First-principles data

We ran r2SCAN on the neutral In vacancy in tetragonal BaIn₄Ga₃ (space group P4/mmm, tetragonal) (32 atoms/cell) and found that its DOS within ~0.4 eV of EF is 0.303 states/eV per atom. When tetragonal Y₂Pt₃CuGa₄ (space group P4̄m2, tetragonal) is calculated with BEEF-vdW, the DOS within ~0.4 eV of EF is 0.540 states/eV per atom. We ran HSE06 on monoclinic La₂IrRh₂Hg (space group C2/m, monoclinic) and found that its DOS within ~0.4 eV of EF is 0.510 states/eV per atom and its formation energy referenced to the R3̄m phases of La₂Rh₃Hg and La₂Ir₃Hg is 0.775 meV/atom. When the neutral Co vacancy in orthorhombic RuCo₂PtAl₄ (space group Cmmm, orthorhombic) (32 atoms/cell) is calculated with r2SCAN (remark: doubtful), the DOS within ~0.4 eV of EF is 0.264 states/eV per atom, the spin polarisation near the Fermi level is 3.98 %, the M_tot per cell is 1.902 Bohr magnetons and the largest local spin magnetic moment μ_spin is 0.876 Bohr magnetons. When Ga incorporated on the Ge sublattice (site 2 of 7) in monoclinic Sn₃Ge₇Si₆ (space group Cm, monoclinic) (1 out of 14) is calculated with r2SCAN, the DOS within ~0.4 eV of EF is 0.096 states/eV per atom. We ran optB86b-vdW on the neutral Hf vacancy (site 2 of 2) in rhombohedral Hf₄InTe₈ (space group R3̄m, rhombohedral) (26 atoms/cell) and found that its DOS within ~0.4 eV of EF is 0.401 states/eV per atom. When the neutral Sn vacancy in triclinic SnGe₅C₂ (space group P1, triclinic) (32 atoms/cell) is calculated with MVS, the DOS within ~0.4 eV of EF is 0.139 states/eV per atom. When Ir substituting for Zn in Ti2ZnN (space group P63/mmc) (1 in 8) is calculated with HSE12s, the DOS within ~0.4 eV of EF is 0.381 states/eV per atom. We ran PBEsol on a neutral O vacancy (site 2 of 3) in LiBa5Nb4O15 (space group R-3m) (25-atom cell) and found that its DOS within ~0.4 eV of EF is 0.216 states/eV per atom. We ran r2SCAN on Sn incorporated on the Pd sublattice in CsCl-type PdAl (1 out of 16) and found that its DOS within ~0.4 eV of EF is 0.271 states/eV per atom. We ran HSE06 on a neutral Mg-on-In antisite (next to 1 Al, 4 In and 7 Mg) in orthorhombic Mg₅In₆Al (space group Immm, orthorhombic) (36 atoms/cell) and found that its DOS within ~0.4 eV of EF is 0.355 states/eV per atom. When Ta incorporated on the Al sublattice (6-fold site) in delta-Pd₂Al₃ (space group P3̄m1, trigonal) (1 out of 27) is calculated with HISS, the DOS within ~0.4 eV of EF is 0.197 states/eV per atom. We ran LDA on trigonal Nb₂W₂S₇Se (space group P3m1, trigonal) and found that its DOS within ~0.4 eV of EF is 0.378 states/eV per atom. When the neutral Mn vacancy (site 1 of 3) in rhombohedral Mn₅O₈ (space group R3̄m, rhombohedral) (26 atoms/cell) is calculated with r2SCAN, the DOS within ~0.4 eV of EF is 0.358 states/eV per atom, the spin polarisation near the Fermi level is 23.22 %, the M_tot per cell is 30.98 Bohr magnetons and the largest local spin magnetic moment μ_spin is 4.115 Bohr magnetons. We ran MS0 on WC-type MoN (space group P-6m2) and found that its DOS within ~0.4 eV of EF is 0.548 states/eV per atom. We ran vdW-DF3-opt1 on orthorhombic LaAl (space group Cmcm, orthorhombic) and found that its DOS within ~0.4 eV of EF is 0.728 states/eV per atom.